| compound | symmetry | system | method | remark | result | experimental value |
|---|---|---|---|---|---|---|
| tetragonal Ca3STe2 | I4/mmm | - | PET-OMat-S (machine-learned potential) | - | bulk elastic modulus 40 GPa | - |
| HfNb3Sn2 | Amm2 | - | PET-OMat-S (machine-learned potential) | without LO-TO splitting | top zone-centre optical mode 202 cm^-1 | - |
| trigonal Al5InAsSb5 | P3m1 | at 3 gigapascals | r2SCAN meta-GGA | - | V/N 28 Å3/atom | - |
| tetragonal In2Au | P4/mmm | - | HSE06 hybrid DFT | doubtful: it includes the strain energy of another functional's geometry | heat of formation -0.2 eV atom⁻¹ | In2Au (Fm-3m): formation enthalpy -18 kcal/mol (298.15 K) |